First-principles data

| Formula | Case | Method | Remark | per-antisite average segregation energy relative to a bulk MoSi2 substitutional site (negative values favour segregation) [eV] |
|---|---|---|---|---|
| Si substituting for Mo at the asymmetric 60° grain boundary (-9 3 4)/(-5 -1 20) in C11b MoSi2 | lowest arrangement found, 6.63 antisite atoms per nm² | DFT-r2SCAN | not checked against measurements; a lower structure may exist | -3.34 |